Calculated properties

Formula; Symmetry; System; Method; Lowest q = 0 optical phonon frequency ν_opt (minus sign if imaginary) [cm⁻¹]
HgCd3Te4; #160; +0.75% uniaxial strain along [1-100]; PET-OMat-S (machine-learned potential); 19.69
In2C3N6; #12; -; HSE06; 42.68